{"formula": "α-Al2O3 (0001) (hydroxylated, bridging OH: 15.3 nm⁻²)", "case": "surface O atom (bonded to H and 2 Al, and to Zr of the adsorbate; donating 2 H bonds to O; level with the adsorbate-free surface's top heavy atom) beside the adsorbed product of the step O-H* + Zr(NEtMe)4 → O-Zr(NEtMe)3* + HNEtMe, coverage = 0.73/nm2", "xc": "r2SCAN+rVV10", "remark": "the product may have lower forms", "internuclear distance of the oxygen-hydrogen bond [Å]": 0.98, "minimum O–Al bond length [Å]": 1.84, "max. O-Al bond distance [Å]": 2.03, "surface–adsorbate O–Zr bond length [Å]": 2.45, "shortest donated H···O hydrogen-bond length [Å]": 2.04}
{"formula": "a free-standing (-111) film of 6 cation layers cut from monoclinic (P21/c) HfO2", "case": "with 2 H2O taken up on each face, doped with 1 Al for Hf and 1 interstitial H per 44 Å² cell, dopants in the middle layers", "xc": "r2SCAN+rVV10", "remark": "not checked against measurements", "average effective coordination number (ECN) of aluminum atoms": 5.5, "⟨d_bond⟩ of Al [Å]": 1.938, "average Bader charge of Al [e]": 2.52, "shortest Al–H distance [Å]": 2.23, "average change in bond vectors far from the dopants [Å]": 0.02}
{"formula": "amorphous In-Zn oxide (In:Zn = 1:3)", "case": "In atom (bonded to 5 O; 3.52 Å from the defect) at an O vacancy with one H 3.4 Å away (charge -1; as H on metal; the missing O was bonded to 4 Zn; the metals nearest to the vacant site are In at 1.8 Å, Zn at 1.9 Å, Zn at 1.9 Å, Zn at 2.7 Å and Zn at 3.1 Å)", "xc": "LAK on r2SCAN geometries", "remark": "such values missed their lab check, which had only other elements; a learned potential made the glass; it may ionize in a larger cell; metals trap two of the electrons, and in HSE06 such forms are almost never as stable as charge +1; the sign means little, as η is near 1", "C_Q (e²qQ/h) of ¹¹⁵In [MHz]": 260}
{"formula": "β-Si3N4(0001) with 6.0 NH2 and 6.0 NH per nm²", "case": "etch step (*N)SiF3 + PF3(g) → *N(PF2) + SiF4(g) (PF3 breaking the last Si-N back bond; once the site has reacted with 2 HF), 1.50 nm² cell", "xc": "r2SCAN+rVV10", "shift in the out-of-plane dipole per cell relative to the pre-step surface (positive toward vacuum, after reaction and loss of any volatile product) [e Å]": 0.08}
{"formula": "indium gallium zinc oxide", "sg": "No. 10", "case": "tungsten-vacancy pair (W_{In}–v_{Zn}), Ga and Zn ordered in rows, charge 0, spin 1/2, on the In site with 6 O at a mean 2.19 Å, about C1 symmetry, nucleus: Ga with 5 O at 1.86 to 2.04 Å, 3.15 Å from the atom with the most spin", "xc": "r2SCAN on HSE06 geometries", "remark": "sensitive to the k-mesh; the isotropic part lacks core polarization; in a test radical the isotropic part was over 25% off the all-electron value", "⁶⁹Ga isotropic hyperfine coupling [MHz]": 202, "axial hyperfine coupling constant b of ⁶⁹Ga (with A∥ = a + 2b) [MHz]": 2.35}
{"formula": "crystalline ZnSe (F-43m) containing 6.25 Cl_Se impurities per hundred Se sites (1.4×10²¹ cm⁻³)", "case": "periodic dopants in the neutral charge state, lattice vectors of the r2SCAN-relaxed undoped host, spin-orbit effects omitted", "xc": "TASK on r2SCAN geometries", "remark": "the same calculation in HSE06 missed its lab check; the sampled k-points may miss some valleys", "absorption-edge upshift ΔE (undoped host + jellium, same electron concentration n) [eV]": 1.284, "electron optical effective mass (undoped host, same electron concentration, jellium background) [m_e]": 0.426, "unscreened ħω_p (undoped host, same electron count, jellium background) [eV]": 2.11}
{"formula": "ZnO (space group P63mc) doped with 2.6×10²¹ cm⁻³ Mo (6.25% of the Zn sublattice)", "case": "periodic array of neutral dopants, undoped r2SCAN lattice, site symmetry m, no SOC", "xc": "LAK on r2SCAN geometries", "remark": "not checked against measurements; another form is close in energy, and other methods may prefer it", "Fermi velocity relative to that of the undoped band, corrected for supercell zone folding": 0.84, "Bloch spectral weight of the unfolded band at the Fermi level E_F [%]": 80, "Mo-derived fraction of the band at the Fermi level E_F [%]": 13, "site-projected band weight at the Fermi surface (replaced atom, before doping) [%]": 2.7}
{"formula": "Ge(111):H (1 H per top Ge)", "case": "etch step (*Ge)GeF3 + HF(g) + H2O(g) → *GeH + GeF4(g) + H2O(g) (HF breaking the last Ge-Ge back bond, with H2O as the proton's relay; once the site has reacted with 2 HF), computational cell spanning 1.25 nm² in the surface plane", "xc": "rev-vdW-DF2//r2SCAN+rVV10", "remark": "r2SCAN+rVV10 missed its lab check on barriers; a barrierless path may exist; a better way to the gas may need less; a lower path may exist; other bonds change too; the product probably lies well above its usual form", "effective barrier (largest energy rise from an earlier to a later state along the pathway, including desorption) [eV]": 2.17}
{"formula": "4H-SiC(0001) surface with every top-layer Si capped by one H, after 12.2 H per nm² are exchanged for I", "case": "removal of one surface atom as CI4(g), simulation cell with a 0.98 nm² cross-section parallel to the surface", "xc": "rev-vdW-DF2//r2SCAN+rVV10", "remark": "not checked against measurements; a rebuilt layer, which a real surface needn't reach; an upper bound; on the hexagonally stacked one of this polytype's two terraces", "energy of removal at the most favourable site found, using surface ligands where any are needed [eV]": 3.92}
{"formula": "amorphous Ga-Zn-O with Ga:Zn = 5:1", "case": "O atom (of a hydroxyl; neighbours Ga at 1.88 Å (which has 4 O), Ga at 1.91 Å (5 O); H at 0.997 Å; 1.0 Å from the defect) at interstitial H (charge +1; as a hydroxyl; nearest metals Ga at 2.5 Å, Ga at 2.6 Å, Ga at 2.6 Å, Ga at 2.7 Å and Ga at 3.3 Å)", "xc": "HSE06 ΔSCF on r2SCAN geometries", "remark": "a learned potential made the glass; includes a lasting rearrangement of the glass; without the cell's charged background, about 0.2 eV higher per unit of positive charge", "O 1s chemical shift in binding energy, referenced to the average of all O sites in the defect-free film [eV]": 1.05}
{"formula": "RuOF4 adsorbed on Si-precovered Ru(0001) with 11.8 Si atoms per nm²", "case": "1.02 nm² of surface per periodic cell", "xc": "rev-vdW-DF2", "remark": "this method missed its lab check on clean surfaces; the surface itself rearranges; an adsorbed state may be short-lived; it may split as it lands; the layer has a lower arrangement that the search missed", "chemisorption or physisorption energy (negative if bound) [eV]": -6.94, "weakening of adsorption relative to the clean surface (positive if weaker) [eV]": -2.34}
{"formula": "AlH(CH3)2 adsorbed on Al/Ir-terminated IrAl(110) precovered with 2.9 PF3 per nm²", "case": "1.02 nm² cell", "xc": "optB88-vdW//rev-vdW-DF2", "remark": "the same calculation in rev-vdW-DF2 missed its lab check on clean surfaces; a bond is so stretched that an adsorbate may be little more than its pieces; it may split as it lands", "weakening of adsorption relative to the clean surface (positive if weaker) [eV]": 0.15}
{"formula": "reaction Rh(cod)* + O* → Rh(cyclo[CH2CH2CHCHCH2CHCHCH])* + OH* on Rh(100)", "case": "cod: 1,5-cyclooctadiene", "xc": "harmonic transition-state theory on r2SCAN+rVV10//rev-vdW-DF2", "remark": "the same calculation in rev-vdW-DF2 missed its lab check on barriers", "log10 of the forward rate constant in s⁻¹ at 200 °C, per site at unit coverages": 1.5, "log10 of the forward rate constant in s⁻¹ at 300 °C, per site at unit coverages": 3.5, "log10 of the forward rate constant in s⁻¹ at 400 °C, per site at unit coverages": 4.8, "log10 k_b (s⁻¹ per site, unit coverages) at 300 °C": 2.4}
{"formula": "antiparallel bilayer CdI2 with AbC AcB stacking", "case": "atomic planes listed from the bottom, A/B/C for anions and a/b/c for cations", "xc": "HSE06-D3(BJ) on r2SCAN+rVV10 geometries", "remark": "not checked against measurements", "Δφ (electrostatic potential in vacuum, above minus below) [mV]": 3.2}
{"formula": "C2H2* → CHC* + H* on a RuSi(110) slab (CsCl type, Ru/Si-terminated) with a preadsorbed Si coverage of 14.4 nm⁻²", "case": "0.97 nm² of surface per periodic cell", "xc": "rev-vdW-DF2", "remark": "not checked against measurements; the surface itself rearranges; an adsorbed state may be short-lived", "reaction energy relative to isolated adsorbed species, without coadsorbate interactions [eV]": 0.76}
{"formula": "cubic Sc2O3", "sg": "Ia-3", "case": "Al on Sc's site next to Zr on Sc's site, in its lowest form at each charge", "xc": "HSE06", "remark": "the supercell may bias an open shell's anisotropy; not checked against measurements", "lowest principal value of the force dipole tensor at defect charge q = 0 (positive when it dilates the crystal) [eV]": -7.1, "P_2 (q = 0), elastic dipole tensor eigenvalue with P_1 ≤ P_2 ≤ P_3 (positive for expansion) [eV]": -5.9, "largest principal value of the elastic dipole tensor in charge state 0 (positive for lattice expansion) [eV]": -5.0}